With r2SCAN, we obtain for the (001) surface plane of monoclinic CoNi₂Se₄ (#12) (15.9 Å thick film) an avg. NN distance r_NN of 2.342 Å, a geometric slab thickness excluding atomic radii of 15.35 Å and a minimum nearest-neighbour distance of 2.248 Å.
Calculations on trigonal Cd₆Zn₆S₉Te₂Se (#157) with r2SCAN yield a directionally averaged hole effective mass (harmonic mean) of 0.345 m_0 and an alloy formation enthalpy from the P3m1 parent compounds Cd₂Zn₂S₃Se and Cd₂Zn₂S₃Te of -1.519 meV atom⁻¹.
With HISS, we obtain for the (112̄0) surface plane of rhombohedral ZrNb₃C₃ (#160) (4.7 Å thick film) a density of electronic states g(E) within roughly 0.2 eV on either side of the Fermi level of 0.521 states/eV per atom.
With LDA, we obtain for Pt substituting for Al (Pt_Al) in chalcopyrite CuAlS₂ (1/8 substitution) (remark: doubtful: the moment doesn't fit the electron count, so bands are partly filled on this k-mesh) a total magnetization of the cell of 1.477 μ_B and a largest local magnetic moment (spin contribution) of 0.432 μ_B.
With HISS+SOC, we obtain for V2MoFe (Fm-3m) (remark: doubtful) an average Fermi velocity of 3.043 10⁵ m/s.
With SCAN, we obtain for a neutral missing Al atom (V_Al) in cubic RuRhAlSi (#216) (32-atom host supercell) a density of electronic states g(E) within roughly 0.4 eV on either side of the Fermi level of 0.140 states/eV per atom.
Calculations on Cl substituting for O (Cl_O) in triclinic Na₂Ba₂UO₂S₄ (#2) (1/6 substitution) with vdW-DF2 yield a total magnetization of the cell of 0.997 μ_B and a largest local magnetic moment (spin contribution) of 1.116 μ_B.
With PBEsol, we obtain for trigonal SiSn (#164) a formation enthalpy of 0.13 eV/atom.
With PBEsol, we obtain for Cu substituting for Mg (Cu_Mg) (site 2 of 3) in monoclinic BaCa₂Mg₉ (#12) (1/27 substitution) a density of electronic states g(E) within roughly 0.4 eV on either side of the Fermi level of 0.651 states/eV per atom.
With HSE06, we obtain for orthorhombic Fe₅Ni₇ (#65) a density of electronic states g(E) within roughly 0.4 eV on either side of the Fermi level of 0.331 states/eV per atom, a spin polarization near E_F of -36.86 % and a largest local magnetic moment (spin contribution) of 3.219 μ_B.
With PBEsol, we obtain for NaTlCl4 (I41/a) a Hill shear modulus of 4.89 GPa, a Young's modulus (Voigt–Reuss–Hill average) of 13.48 GPa, a single-crystal elastic constant C11 of 33.54 GPa, a single-crystal elastic constant C12 of 16.10 GPa, a single-crystal elastic constant C13 of 11.99 GPa and a single-crystal elastic constant C33 of 21.99 GPa.
Calculations on a neutral missing N atom (V_N) (next to 2 Ti and 4 W) in orthorhombic TiW₃N₄ (#44) (32-atom host supercell) with optB88-vdW yield a density of electronic states g(E) within roughly 0.4 eV on either side of the Fermi level of 0.380 states/eV per atom.
Calculations on a two-dimensional structure of tetragonal TaSiTe (#129) (3-layer stack) with r²SCAN+D3(BJ) yield an electron work function of 4.25 eV.
Calculations on the (100) surface plane of tetragonal YFePdSi₂ (#119) (9.9 Å thick film) with SevenNet-l3i5 (machine-learned potential) yield a surface formation energy of 1.46 J/m^2.
Calculations on a neutral Hf vacancy (site 1 of 2) in Pb3Hf2SnO9 (P3m1) (30-atom cell) with PBEsol (remark: doubtful: the moment doesn't fit the electron count, so bands are partly filled on this k-mesh) yield a total magnetization of the cell of 2.855 μ_B and a largest local magnetic moment (spin contribution) of 0.926 μ_B.
Calculations on the (10-10) surface of MgScPt (P-62m) (6.1 Å film) with r²SCAN+SOC (remark: doubtful: it includes the strain energy of another functional's geometry) yield a surface formation energy of 1.37 J/m^2.